We ran DFT (r2SCAN) on Rb2GdInO4 (rubidium gadolinium indium oxide) in #164 and found that its zz component of the Rb electric-field-gradient tensor in its principal axis system is -13.2 ×10²¹ V/m², its rubidium electric field gradient (EFG) asymmetry parameter is 0.00, its magnitude of CQ(Rb) is 42.5 MHz, its position of the highest-frequency peak in the rubidium NQR spectrum is 21.2 MHz, its zz component of the Gd electric-field-gradient tensor in its principal axis system is 13.9 ×10²¹ V/m² and its gadolinium electric field gradient (EFG) asymmetry parameter is 0.01.